[DFT-PBE] ZrTi₃N₄ (P4/mmm): density of states within about 0.2 eV of the Fermi level = 0.411 states/eV per atom
[DFT-PBEsol] rock-salt NbC (Fm-3m), at 2.5 GPa: density of states within about 0.2 eV of the Fermi level = 0.358 states/eV per atom, mean Fermi velocity = 8.217 10⁵ m/s, Drude plasma energy (mean over directions) = 7.623 eV, resistivity times mean free path, ρλ (mean over directions) = 7.028 10⁻¹⁶ Ω m²
[DFT-PBEsol] TiRuAgAl (I4̄m2): density of states within about 0.2 eV of the Fermi level = 0.666 states/eV per atom, mean Fermi velocity = 3.418 10⁵ m/s, elastic constant C11 = 195.8 GPa, elastic constant C12 = 204.0 GPa, elastic constant C13 = 129.6 GPa, elastic constant C33 = 240.8 GPa
[PW91] MoPt (Pmma): density of states within about 0.2 eV of the Fermi level = 0.766 states/eV per atom, mean Fermi velocity = 3.643 10⁵ m/s
[WC] HfMoCO (P3m1), constrained to the HfMoCN lattice: density of states within about 0.2 eV of the Fermi level = 0.400 states/eV per atom, mean Fermi velocity = 2.485 10⁵ m/s
[DFT-PBE] D022 TiAl₃ (I4/mmm), ε_biax = +0.75% in the (001) plane: density of states within about 0.2 eV of the Fermi level = 0.451 states/eV per atom, mean Fermi velocity = 4.484 10⁵ m/s, energy relative to the unstrained cell = 1.595 meV/atom, mean in-plane stress, positive in tension = 1.880 GPa
[SCAN] heazlewoodite (Ni₃S₂): density of states within about 0.2 eV of the Fermi level = 0.379 states/eV per atom
[DFT-PBEsol] B2 RhIn: density of states within about 0.2 eV of the Fermi level = 0.620 states/eV per atom, mean Fermi velocity = 3.982 10⁵ m/s
[DFT-PBEsol] TaIrCo₂ (P4/mmm): density of states within about 0.2 eV of the Fermi level = 0.815 states/eV per atom, mean Fermi velocity = 3.112 10⁵ m/s, shear modulus (Hill average) = 164.5 GPa, Young's modulus (Hill average) = 417.0 GPa, elastic constant C11 = 462.2 GPa, elastic constant C12 = 256.2 GPa
[DFT-r2SCAN] Mo₃Al₅ (P4/mmm), constrained to the Nb₃Al₅ lattice: density of states within about 0.2 eV of the Fermi level = 0.801 states/eV per atom
[DFT-PBEsol] α-TiAu: density of states within about 0.2 eV of the Fermi level = 0.511 states/eV per atom, mean Fermi velocity = 4.024 10⁵ m/s, Drude plasma energy (mean over directions) = 4.006 eV, Drude plasma energy (in the basal plane) = 4.412 eV, Drude plasma energy (along c) = 3.035 eV, resistivity times mean free path, ρλ (mean over directions) = 13.86 10⁻¹⁶ Ω m²
[WC] TiAgIrAl (F-43m): density of states within about 0.2 eV of the Fermi level = 0.850 states/eV per atom, mean Fermi velocity = 2.767 10⁵ m/s
[DFT-r2SCAN] MoTiN₂ (R3m), constrained to the HfTiN₂ lattice: density of states within about 0.2 eV of the Fermi level = 0.580 states/eV per atom, mean Fermi velocity = 3.159 10⁵ m/s
[DFT-PBEsol] alpha-Zr (P6₃/mmc), ε_biax = +2% in the (0001) plane: density of states within about 0.2 eV of the Fermi level = 0.990 states/eV per atom, mean Fermi velocity = 2.885 10⁵ m/s, Drude plasma energy (mean over directions) = 4.093 eV, Drude plasma energy (in the basal plane) = 4.025 eV, Drude plasma energy (along c) = 4.227 eV, resistivity times mean free path, ρλ (mean over directions) = 13.47 10⁻¹⁶ Ω m²
[DFT-r2SCAN] MoP (P-6m2), +0.8% uniaxial strain along [0001]: density of states within about 0.2 eV of the Fermi level = 0.366 states/eV per atom, mean Fermi velocity = 6.477 10⁵ m/s, energy relative to the unstrained cell = 1.239 meV/atom, uniaxial stress, positive in tension = 3.402 GPa
[DFT (LDA)] PtSnO2 (R-3m): density of states within about 0.2 eV of the Fermi level = 0.481 states/eV per atom, mean Fermi velocity = 3.920 10⁵ m/s